Crystal	Symmetry	Functional	Calculated band gap [eV]
Ti$_2$TcAg	P4/mmm	GGA-PBE	0.0
Y2NiC2	I4/mmm	r²SCAN	0.0
ZnBeSe$_2$	I$\bar{4}$2d	HSE	3.6
Lu$_4$NiGa$_{12}$	Im$\bar{3}$m	r²SCAN	0.0